monoclinic Zr6GeTa2O18 [C2/c] by r2SCAN => K0 170 GPa
Te16O33 [P1] by HSE06 => computed energy band gap 4.21 eV